(0001) face of beta-Si₃N₄ bearing 6.0 OH and 6.0 NH species per square nanometre, Cl atom (bonded to Al; accepting an H bond from O; one of 3 alike) of intact adsorbed AlCl3, areal coverage of 0.67 per square nanometer by HSE06 ΔSCF on r²SCAN+rVV10 geometries (remark: its lab check passed, but had no case like this; the surface is metastable, as it has a lower form; a bond of the surface opens) → core-level Cl 2p3/2 binding energy (from the vacuum level of the adsorbate-free surface, calibrated to one measured line) 204.65 eV
clean Rh(111) surface, Cl atom (in Cl3Si; bonded to Si) of the adsorbed product of the step SiCl4 → SiCl3* + Cl*, areal coverage of 1.01 per square nanometer by RPBE ΔSCF on r²SCAN+rVV10 geometries (remark: its lab check passed, but had no case like this; the product may have lower forms) → core-level Cl 2p3/2 binding energy (from the Fermi level, calibrated to one measured line) 199.08 eV
clean Co(0001) surface, Cl atom (in BCl2; bonded to B, and to Co of the surface; one of 2 alike) of the adsorbed product of the step BCl3 → BCl2* + Cl*, areal coverage of 1.19 per square nanometer by RPBE ΔSCF on r²SCAN+rVV10 geometries (remark: its lab check passed, but had no case like this; the product may have lower forms) → core-level Cl 2p3/2 binding energy (from the Fermi level, calibrated to one measured line) 199.13 eV
bare θ-TaN(0001), ending in Ta, Cl atom (bonded to 3 Ta of the surface; one of 3 alike) of reacted MoCl5 (split into Cl2Mo (on Ta) and 3 × Cl (on Ta)), areal coverage of 1.12 per square nanometer by PBEsol ΔSCF on r²SCAN+rVV10 geometries (remark: its lab check passed, but had no case like this; the surface is metastable, as it has a lower form; other products may be lower) → core-level Cl 2p3/2 binding energy (from the Fermi level, calibrated to one measured line) 200.24 eV